Crystal & Symmetry & Case & Functional & Remark & Result \\
\hline
rock-salt magnesia & - & substitutional Cd on the Mg site (Cd_{Mg}), charge 0, atom: O with 5 Mg at 2.01 to 2.13 Å and 1 Cd at 2.23 Å, 2.2 Å from the defect & PBEsol ΔSCF on r2SCAN geometries & such values missed their lab check & core-level O 1s binding-energy shift (relative to the perfect crystal) -0.12 eV \\
a-HfO2-coated a-InGaZnO4 & - & O atom (bonded to 1 H at 1.00 Å and 2 Ga at 1.89 to 1.95 Å; bonded to the added H; 3.3 Å into the amorphous InGaZnO4 from the interface) at interstitial H (charge +1; 4.0 Å into the amorphous InGaZnO4 from the interface) in a stack & r2SCAN ΔSCF on HSE06 geometries & atoms' shifts narrowly missed their lab check; one small model of the interface & core-level O 1s binding-energy shift (relative to the same atom without the defect) 1.98 eV \\
clean α-Al2O3(1-102) surface & - & O atom (bonded to C, and to Al of the surface) of intact adsorbed acetic acid, surface coverage 0.82 nm⁻² & HSE06 ΔSCF on r2SCAN+rVV10 geometries & not checked against measurements; at best metastable, as a reacted form is lower & core-level O 1s binding-energy shift (relative to O bonded to C in gaseous AcOH) -1.22 eV \\
amorphous In-Zn-O with In:Zn = 1:1 & - & O atom (of a hydroxyl; neighbours Zn at 2.04 Å (which has 4 O), Zn at 2.12 Å (4 O), In at 2.36 Å (5 O); H at 0.974 Å; 0.97 Å from the defect) at interstitial H (charge -1; as a hydroxyl; nearest metals Zn at 2.3 Å, Zn at 2.5 Å, In at 2.8 Å, Zn at 3.3 Å and In at 3.3 Å) & LAK ΔSCF on r2SCAN geometries & a learned potential made the glass; it may ionize in a larger cell; metals trap two of the electrons, and in HSE06 such forms are almost never as stable as charge +1; without the cell's charged background, about 0.2 eV higher per unit of positive charge & core-level O 1s binding-energy shift (relative to its element's mean in the defect-free film) 1.60 eV \\
monoclinic HfO2 & P21/c & Lu on Hf's site, charge -1, atom: O with 2 Hf at 2.00 to 2.08 Å and 1 Lu at 2.14 Å, 2.1 Å from the defect & PBEsol ΔSCF on r2SCAN geometries & such values missed their lab check & core-level O 1s binding-energy shift (relative to the same site in the perfect crystal) -0.52 eV; core-level O 1s binding-energy shift (relative to the mean over O's sites in the perfect crystal) -0.75 eV \\
OH-terminated α-cristobalite SiO2(101) bearing 4.9 single Si–OH groups per square nanometer & - & O atom (in C7H9MgO3; bonded to C and O; one of 2 alike) of the adsorbed product of the step O-Mg(EtCp)* + O3 → O-Mg(EtCpO3)* (earlier: Mg(EtCp)2 binds at O-H and loses EtCp as EtCpH), surface coverage 0.61 nm⁻² & PBEsol ΔSCF on r2SCAN+rVV10 geometries & not checked against measurements; the product may have lower forms; less sure, as electrons probably drifted into a level that the hole pulls down & core-level O 1s binding-energy shift (relative to O bonded to O in gaseous O3) -3.70 eV \\
pristine wurtzite ZnO(10-10) & - & O atom (in C9H21O3Ti; bonded to C and Ti, and to Zn of the surface; one of 2 alike) of the adsorbed product of the step Ti(OiPr)4 → Ti(OiPr)3* + OiPr*, surface coverage 0.75 nm⁻² & PBEsol ΔSCF on r2SCAN+rVV10 geometries & not checked against measurements; the product may have lower forms & core-level O 1s binding-energy shift (relative to O bonded to C and Ti in gaseous Ti(OiPr)4) 0.14 eV \\
a-Al2O3-coated a-In3GaZn2O8 & - & O atom (bonded to 1 H at 0.97 Å and 3 Al at 1.91 to 1.99 Å; bonded to the added H; 4.6 Å into the amorphous Al2O3 from the interface) at an O vacancy with added H and F (charge +2; 1.5 Å into the amorphous Al2O3 from the interface) in a stack & HSE06 ΔSCF & atoms' shifts narrowly missed their lab check; one small model of the interface; includes a wider rearrangement of the stack & core-level O 1s binding-energy shift (relative to the mean line inside the amorphous Al2O3 without the defect) 2.43 eV \\
o-Hf0.5Zr0.5O2(100) on a-SiO2 & - & O atom (bonded to 1 Si at 1.62 Å, 1 Zr at 2.17 Å and 1 Hf at 2.45 Å; 2.9 Å from the defect's centre; 0.2 Å into the amorphous SiO2 from the interface) at an O vacancy with added Cl (charge +1; 0.6 Å into the orthorhombic Hf0.5Zr0.5O2 from the interface) in a stack & PBEsol ΔSCF on HSE06 geometries & atoms' shifts narrowly missed their lab check; one small model of the interface; the alloy is an ordered stand-in; includes this model's interface dipole & core-level O 1s binding-energy shift (relative to the mean line inside the orthorhombic Hf0.5Zr0.5O2 without the defect) 0.77 eV; initial-state part of the O 1s shift (relative to the mean line inside the orthorhombic Hf0.5Zr0.5O2 without the defect) 0.16 eV; final-state (screening) part of the O 1s shift (relative to the mean line inside the orthorhombic Hf0.5Zr0.5O2 without the defect) 0.61 eV \\
HfO2/SiO2 on Si0.75Ge0.25(001) pseudomorphically strained to Si & - & O atom (bonded to 2 Si at 1.66 to 1.67 Å with an angle of 164°; 2.7 Å from the defect's centre; 2.8 Å into the amorphous SiO2 from the Si0.75Ge0.25/SiO2 interface at the channel's lower face) at interstitial H (charge +1; 2.8 Å into the amorphous SiO2 from the SiO2/HfO2 interface nearest the channel's lower face) in a stack & r2SCAN ΔSCF on HSE06 geometries & atoms' shifts narrowly missed their lab check; one small model of the interface; the alloy is an ordered stand-in & core-level O 1s binding-energy shift (relative to the mean line inside the amorphous SiO2 on the channel's upper face without the defect) 0.91 eV \\
amorphous In-Zn-O with In:Zn = 2:1 & - & O atom (neighbours Zn at 1.88 Å (which has 4 O), In at 2.09 Å (5 O), In at 2.13 Å (6 O); 3.49 Å from the defect) at an O vacancy (charge +2; the missing O was bonded to 3 In; nearest metals In at 2.1 Å, In at 2.5 Å, In at 2.8 Å, Zn at 3.0 Å and Zn at 3.3 Å) & r2SCAN ΔSCF & not checked against measurements; a learned potential made the glass; includes a lasting rearrangement of the glass; without the cell's charged background, about 0.2 eV higher per unit of positive charge & core-level O 1s binding-energy shift (relative to its element's mean in the defect-free film) -0.23 eV \\
a-Al2O3-coated a-InGaZnO4 & - & O atom (bonded to 1 N at 1.29 Å and 1 In at 2.21 Å with an angle of 122°; bonded to the added N; 4.1 Å into the amorphous InGaZnO4 from the interface) at an O vacancy with added N (charge +4; spin moment 1 μB; 3.4 Å into the amorphous InGaZnO4 from the interface) in a stack & HSE06 ΔSCF & atoms' shifts narrowly missed their lab check; one small model of the interface; the mean of any spin-split line; includes a wider rearrangement of the stack; an unsure alignment; atoms move off their sites; the defect has rebonded away from its first site & core-level O 1s binding-energy shift (relative to the mean line inside the amorphous InGaZnO4 without the defect) 3.11 eV \\